First-principles data

Formula	Space group	Case	Method	Remark	Substitutional energy [eV]
δ′-Ti<sub>2</sub>N	-	point defect Ge<sub>Ti</sub>, on 1 of 20 sublattice sites	r2SCAN meta-GGA	-	3.8
Cu<sub>2</sub>ZnAlSe<sub>4</sub>	#121	point defect Pb<sub>Al</sub>, on 1 of 4 sublattice sites	GGA-PBEsol	-	1.6
Rb2HgSnTe4	No. 121	Ca substituting for Rb, 1 in every 8 substituted	HSE06 hybrid DFT	doubtful	0.0
SrZrPdTe<sub>3</sub>	#11	point defect Sn<sub>Pd</sub>, on 1 of 4 sublattice sites	DFT-LDA	doubtful: it includes the strain energy of another functional's geometry	1.4
stannite Cu<sub>2</sub>ZnSiTe<sub>4</sub>	-	point defect Ti<sub>Zn</sub>, on 1 of 5 sublattice sites	vdW-DF2	doubtful: it includes the strain energy of another functional's geometry	0.3
Ga7AlN6P2	Cm	Si substituting for P (next to 1 Al and 3 Ga), 1 in 4	r2SCAN meta-GGA	doubtful	2.2
HfNbTi<sub>3</sub>C<sub>5</sub>	#107	point defect Y<sub>Hf</sub>, on 1 of 5 sublattice sites	PET-MAD-S 1.6 (machine-learned potential)	-	2.7
AgCu<sub>2</sub>SbTe<sub>4</sub>	#121	point defect Bi<sub>Te</sub>, on 1 of 20 sublattice sites	r²SCAN+SOC	doubtful: it includes the strain energy of another functional's geometry	0.8
Sr<sub>2</sub>MgCu<sub>3</sub>As<sub>4</sub>	#21	point defect Au<sub>Cu</sub> (5-fold site), on 1 of 9 sublattice sites	HSE06 hybrid DFT	doubtful: it includes the strain energy of another functional's geometry	0.4
W<sub>4</sub>MoGe<sub>5</sub>Si<sub>5</sub>	#1	point defect Al<sub>Ge</sub> (next to 2 Ge, 3 Si and 5 W), on 1 of 10 sublattice sites	PET-MAD-S 1.6 (machine-learned potential)	-	-0.9
ZrSi<sub>2</sub>	#15	point defect W<sub>Zr</sub>, on 1 of 10 sublattice sites	SCAN+rVV10	doubtful: it includes the strain energy of another functional's geometry	3.0
Nb<sub>2</sub>MnSi<sub>2</sub>	#127	point defect Al<sub>Si</sub>, on 1 of 12 sublattice sites	r2SCAN meta-GGA	not the ground state	0.7
LaB2C	R-3m	Sc substituting for La (3-fold site), 1 in 6	GGA-PBEsol	-	0.1
In<sub>4</sub>Al<sub>2</sub>NP<sub>5</sub>	#6	point defect Si<sub>Al</sub> (site 2 of 2), on 1 of 4 sublattice sites	DFT-LDA	doubtful: it includes the strain energy of another functional's geometry	1.3
2H-TaSe<sub>2</sub>	-	point defect La<sub>Ta</sub>, on 1 of 8 sublattice sites	PET-OMAD-S (machine-learned potential)	doubtful: it includes the strain energy of another functional's geometry	0.6
Sc<sub>4</sub>GeTe<sub>4</sub>	#12	point defect I<sub>Te</sub> (4-fold site), on 1 of 24 sublattice sites	PET-OMAD-S (machine-learned potential)	-	-0.4
Cd<sub>3</sub>Hg<sub>2</sub>ZnTe<sub>6</sub>	#1	point defect Bi<sub>Te</sub> (site 6 of 6), on 1 of 18 sublattice sites	HSE06 hybrid DFT	doubtful: it includes the strain energy of another functional's geometry	2.3
Rh<sub>3</sub>NiZn<sub>4</sub>	#123	point defect Ir<sub>Rh</sub> (8-fold site), on 1 of 12 sublattice sites	HSE06 hybrid DFT	doubtful: it includes the strain energy of another functional's geometry	0.6
2H-AgAlO<sub>2</sub>	-	point defect Au<sub>Al</sub>, on 1 of 8 sublattice sites	r²SCAN+rVV10	-	10.5
Au<sub>3</sub>Cu	#221	point defect Pd<sub>Cu</sub>, on 1 of 8 sublattice sites	GGA-PBEsol	-	-0.2
Sr2PbO4-type Cd<sub>2</sub>SnO<sub>4</sub>	-	point defect Cl<sub>O</sub> (5-fold site), on 1 of 16 sublattice sites	HSE06 hybrid DFT	doubtful: it includes the strain energy of another functional's geometry	2.7
Nb<sub>13</sub>Pd<sub>3</sub>	#38	point defect Mo<sub>Nb</sub> (site 5 of 7), on 1 of 26 sublattice sites	PET-OMAD-S (machine-learned potential)	-	0.1
TiW<sub>2</sub>	#227	vanadium-for-Ti substitution, on 1 of 8 sublattice sites	DFT-LDA	doubtful: it includes the strain energy of another functional's geometry	1.1
Sr<sub>2</sub>ScIr<sub>4</sub>Ge<sub>3</sub>	#115	point defect In<sub>Ge</sub> (4-fold site), on 1 of 12 sublattice sites	r²SCAN+D3(BJ)-ATM	-	-0.2